First-principles data

Formula & Symmetry & Case & Theory & Remark & Result \\
\hline
Si(111) with one H on each top Si atom & - & etch step Cl2(g) → Cl (on a further Si) + Cl (on a further Si), with the surface's Si-Si and Si-Si parted, and Si-H formed (the first reaction of Cl2 near the Si-Si back bond of (*Si)2SiCl2; once the site has reacted with 1 HCl), 1.15 nm² cell & transition-state theory on HSE06-D3(BJ)//r2SCAN+rVV10 & r2SCAN+rVV10 missed its lab check on barriers; another bond may react more easily; its electronic state is in doubt & log10 of the rate of passing over the activation barrier in s⁻¹ per available site, gas reactant at 1 Torr, 25 °C -8.4; log10 of the rate of passing over the activation barrier in s⁻¹ per available site, gas reactant at 1 Torr, 250 °C -3.4; log10 of the rate of passing over the activation barrier in s⁻¹ per available site, gas reactant at 1 Torr, 600 °C -0.5; log10 of the unimolecular rate constant in s⁻¹ at 25 °C, adsorbed state to transition state -2.6; log10 of the unimolecular rate constant in s⁻¹ at 250 °C, adsorbed state to transition state 4.0; log10 of the unimolecular rate constant in s⁻¹ at 600 °C, adsorbed state to transition state 7.6 \\
N vacancy with 2 F atoms added near the interface between Al$_2$SiO$_5$ and GaN(0001) & - & 1.5 Å into the GaN from interface 1, the Ga face, (0001), of GaN against Al2SiO5 & hybrid DFT (HSE06) & one site in one model & net spin moment, q = +1 0.00 μB \\
the reaction CCCHCC* → CCHCC* + C* on Al/Cu-terminated θ-CuAl2(101) & - & - & harmonic transition-state theory on optB88-vdW//rev-vdW-DF2 & the same calculation in rev-vdW-DF2 missed its lab check on barriers; the saddle has no imaginary mode on a rigid slab; the barrier may be too low, as DFT didn't follow the whole path & lg(k$_{fwd}$/s⁻¹) at 200 °C -4.1; lg(k$_{fwd}$/s⁻¹) at 300 °C -1.1; lg(k$_{fwd}$/s⁻¹) at 400 °C 1.0 \\
hydroxyl-covered monoclinic ZrO$_2$($\bar{1}$11) with a bridging OH density of 4.5 × 10¹⁴ cm⁻² & - & surface O atom (bonded to H and Zr, and to Ga of the adsorbate; accepting an H bond from O; 0.4 Å above the adsorbate-free surface's top heavy atom) beside intact adsorbed GaMe3, coverage 0.75 per nm² & r2SCAN+rVV10 & a bond of the surface opens & oxygen–hydrogen bond length 0.96 angstrom; oxygen–zirconium bond length 2.14 angstrom; O–Ga(ads) bond length 2.04 angstrom; hydrogen-bond distance to the H of the donor O–H group 2.24 angstrom \\
hydroxylated wurtzite ZnO(0001), with 5.6 bridging OH per nm² & - & surface O atom (bonded to 2 Zn, and to Sn of the adsorbate; 0.2 Å above the adsorbate-free surface's top heavy atom) beside the adsorbed product of the step O-Sn(OMe)3* + H2O → O-Sn(OH)(OMe)2* + MeOH (earlier: Sn(OMe)4 monomer binds at O-H and loses OMe as MeOH), coverage 0.92 per nm² & HSE06 ΔSCF on r2SCAN+rVV10 geometries & its lab check passed, but had no case like this; the slab has an unscreened polarization field; the slab's own field lowers the top's lines by roughly 0.2 eV against the substrate's; the product may have lower forms & O 1s binding energy (referenced to the vacuum level of the adsorbate-free surface, calibrated to one measured line) 532.72 eV; E$_B$(O 1s) − E$_B$(substrate O 1s) -0.39 eV \\
β-Ga$_2$O$_3$ & - & complex of a Fe-for-Ga substitution and a Mg-for-Ga substitution (FeGa–MgGa), charge +1, spin 3/2, on the Ga site with 6 O at a mean 2.00 Å and the Ga site with 6 O at a mean 2.00 Å, about C1 symmetry, nucleus: O with 1 Fe at 1.75 Å, 1 Ga at 1.92 Å and 1 Mg at 2.17 Å, 1.75 Å from the atom with the most spin & hybrid DFT (HSE06) & the ground state is unsure & isotropic ¹⁷O HFCC -10.9 MHz; anisotropic ¹⁷O hyperfine coupling constant b (A∥ = a + 2b) 10.3 MHz; C$_Q$(¹⁷O) -7.14 MHz; EFG asymmetry (V$_{xx}$ − V$_{yy}$)/V$_{zz}$ 0.23; N↑ − N↓ in the atom's Voronoi cell 0.153 electrons; spin-up minus spin-down s occupation in the atom's PAW sphere 0.004 electrons \\
Y-doped polar orthorhombic HfO$_2$ (Pca2₁) with Y on 6.25% of cation sites and charge-compensating vacancies on 1.56% of O sites & - & (001) film at -1% biaxial strain, one quasi-random Hf30Y2O63 cell, uniform polarization reversal through the tetragonal structure & r2SCAN+rVV10 & - & mean anion displacement relative to the cations 0.547 angstrom; effective anion charge averaged over the switching path -1.98 e \\
Ga vacancy near the interface of a HfO$_2$ layer on a GaN(0001) substrate & - & 4.2 Å into the GaN from interface 2, the N face, (000-1), of GaN against HfO2, at a site bonded to 4 N & hybrid DFT (HSE06) & one site in one model; the defect moves or rebonds away from this site; this method missed its lab check & effective correlation energy U for defect charge q = +1 -0.49 eV; effective correlation energy U for defect charge q = 0 0.32 eV \\
amorphous oxide of In and Zn in the atomic ratio 1:3 & - & In atom (bonded to 4 O; 3.94 Å from the defect) at an O vacancy holding one H (charge +1; as H on metal; the missing O was bonded to 1 In and 3 Zn; nearest metals Zn at 1.8 Å, Zn at 2.0 Å, In at 2.4 Å, Zn at 2.5 Å and Zn at 3.0 Å) & LAK on r2SCAN geometries & such values missed their lab check, which had only other elements; a learned potential made the glass & ¹¹⁵In quadrupole coupling C_Q (eQV_zz/h) -183 MHz \\
interstitial H in amorphous In-Sn-Zn oxide (In:Sn:Zn = 4:1:1) & - & charge -1, with H bonded to In at 1.82 Å, In at 1.91 Å, and 2.49 Å from the nearest O & DFT (r2SCAN) & a learned potential made the glass; this method's wavenumbers just missed their lab check & highest H vibrational frequency in the harmonic approximation 1667 cm-1; q$_{Bader}$(H) -0.42 e \\
Ge-substituted diamond (Fd-3m, Ge/(Ge+C) = 0.781%, Ge content 1.4×10²¹ cm⁻³) & - & periodic array of neutral dopants, at the undoped r2SCAN lattice, no spin-orbit coupling & DFT (r2SCAN) & the same calculation in HSE06 missed its lab check & theoretical ΔE$_g$ on doping (host-like band edges) -0.133 eV \\
wurtzite GaN & - & complex of a B-for-Ga substitution and a Sc-for-Ga substitution (BGa–ScGa), charge +1, spin 1/2, about Cs symmetry, nucleus: N with 4 Ga at 1.93 to 1.96 Å, 2.98 Å from the atom with the most spin, mean of 2 alike & PBEsol on HSE06 geometries & - & a$_{iso}$(¹⁴N) 2.56 MHz; ¹⁴N dipolar HFCC A$_{dip}$ (A∥ = A$_{iso}$ + 2A_dip) 3.28 MHz; quadrupolar coupling constant C$_Q$ for nitrogen-14 0.26 MHz; N↑ − N↓ in the atom's Voronoi cell 0.061 electrons \\
IrCl(CO)$_3$ on Zn-precovered Ir(111) (15.5 Zn/nm²) & - & 1.03 nm² cell & rev-vdW-DF2 & it may split as it lands & net atoms-in-molecules (AIM) charge of the adsorbate -0.55 e; adsorption-induced work function change 0.07 eV; harmonic ν$_{max}$ of the adsorbate 2033 cm-1 \\
WS2 & - & recoiling W atom, 2H polytype, bonded to 6 S, 150-atom cell at 0 K, at r2SCAN+rVV10's lattice, kicked about 3° off the line of one of its bonds, towards that neighbour, 3° from pointing at a bonded neighbour, 130° from the c axis, on a line that passes 0.1 Å from the S atom 2.4 Å ahead & r2SCAN molecular dynamics & - & peak kinetic energy of the most energetic secondary recoil for a primary recoil of 29.7 eV 10.3 eV \\
product complex of the gas-phase ligand exchange Al(CH3CH(CH3)O)(CH3)2 + SiCl(CH3)3 → Al(CH3)2Cl + Si(CH3)3(OCH(CH3)2) & - & singlet & PW6B95-D3(BJ)//ωB97X-D3(BJ) & not checked against measurements & enthalpy relative to the separated reactants at 298 K -118.4 kJ mol⁻¹ \\
dissociation of adsorbed MoF$_5$ into adsorbed MoF$_4$ and F on H-precovered Mo(110) (10.7 H atoms per nm²) & - & 1.12 nm² cell & harmonic transition-state theory on optB88-vdW//rev-vdW-DF2 & the same calculation in rev-vdW-DF2 missed its lab check on clean surfaces' barriers; an adsorbed state may be short-lived; may be too fast, as any rise to the separated fragments isn't counted & lg(k$_{fwd}$/s⁻¹) at 200 °C 10.5; lg(k$_{fwd}$/s⁻¹) at 300 °C 10.8; lg(k$_{fwd}$/s⁻¹) at 400 °C 11.1 \\
elementary step NH$_3$(ads) + F(ads) → NH$_2$(ads) + HF(ads) on the Si-terminated (110) surface of Mo$_5$Si$_3$ & - & - & RPBE//rev-vdW-DF2 & a lower minimum lies just before the saddle & activation barrier from reactants adsorbed at infinite separation 1.28 eV \\
MgO in the rock-salt structure with Be occupying 6 of the 16 Mg sites in the cell & - & lowest arrangement found, stress-free, space group P1, pseudocubic axes a ≤ b ≤ c, single domain at 0 K and fixed strain & DFT-PBEsol & the same calculation in r2SCAN+rVV10 missed its lab check; the rock-salt cell is probably only metastable; the rock-salt cell is far from its ideal form; r2SCAN+rVV10 misses the rise in permittivity seen in real (Be,Mg)O films & maximum static dielectric eigenvalue ε$_{max}$ 24.5 \\
OH/H-terminated Si$_{0.5}$Ge$_{0.5}$(100) (OH on Si and H on Ge of each dimer, alternating sides along the row) & - & surface Ge atom (bonded to H and 2 Ge, and to Zn of the adsorbate; 1.4 Å below the adsorbate-free surface's top heavy atom) beside reacted ZnEt2 (split into C2H5Zn (on Ge and O) and C2H5 (on Si)), coverage 0.82 per nm² & r2SCAN on r2SCAN+rVV10 geometries & one random arrangement of the alloy; other products may be lower & ground-state Bader charge of Ge 0.15 e; QTAIM charge of Ge in the presence of the core hole, including the hole's charge -0.07 e \\
amorphous oxide of Ga and Zn in the atomic ratio 2:1 & - & O atom (bonded to 3 Ga; 3.81 Å from the defect) at an O vacancy (charge +2; the missing O was bonded to 2 Ga and 1 Zn; nearest metals Zn at 2.6 Å, Zn at 3.0 Å, Ga at 3.1 Å, Ga at 3.2 Å and Ga at 3.6 Å) & DFT (r2SCAN) & not checked against measurements; a learned potential made the glass; without the cell's charged background, about 0.2 eV higher per unit of positive charge; with the core hole its sign may differ & initial-state ΔBE(O 1s) vs. the O mean in the defect-free film 0.18 eV; change in the atom's initial-state O 1s binding energy on introducing the defect 0.31 eV \\
CuAu-I ordered GaInAs$_2$ & P$\bar{4}$m2 & complex of a Te-for-As substitution and a vacant As site (TeAs–VAs), In and Ga in alternate (001) planes (the real alloy is mostly random), charge 0, atom: As with 2 Ga at 2.43 to 2.47 Å and 2 In at 2.62 Å, 4.0 Å from the defect & HSE06 ΔSCF on r2SCAN geometries & such values missed their lab check; one k-point can split like atoms by about 0.3 eV & As 3d core-electron binding energy shift (ΔCEBE) relative to the pristine lattice -0.31 eV \\
H-adsorbed Ru(10$\bar{1}$0) (θ = 2.2 H/nm², initially adsorbate-free surface) & - & 0.92 nm² cell & RPBE//r2SCAN+rVV10 & its electronic state is in doubt; r2SCAN+rVV10 missed its lab check on level shifts; r2SCAN+rVV10's magnetism here may be an artefact & E$_{vac}$ − E$_F$ 4.80 eV; change in work function from the unmodified surface 0.23 eV \\
bare Pd(111) & - & C atom (bonded to H and 2 C, and to Pd of the surface; one of 3 alike) of intact adsorbed pyridine, coverage 0.95 per nm² & r2SCAN on r2SCAN+rVV10 geometries & - & ground-state Bader charge of C -0.03 e; QTAIM charge of C in the presence of the core hole, including the hole's charge -1.18 e; adsorbate Bader electron gain in the core-hole state (overstates charge transfer) 0.85 \\
SiHCl$_3$* dissociation to SiHCl$_2$* and Cl* on C$_6$H$_6$-precovered (1.7 nm⁻²), Si-terminated C54-TiSi$_2$(111) & - & 1.82 nm² cell & RPBE//rev-vdW-DF2 & not checked against measurements; an adsorbed state may be short-lived & reaction energy E$_{rxn}$, non-interacting separate adsorbates -0.30 eV \\